DFT results

compound	space group	method	remark	formation energy referenced to the C2/m phases of NaLiCo$_2$O$_4$ and NaLiTi$_2$O$_4$ [meV per atom]
CoTiLiNaO$_4$	Cm	PBEsol	doubtful: it includes the strain energy of another functional's geometry	-54.15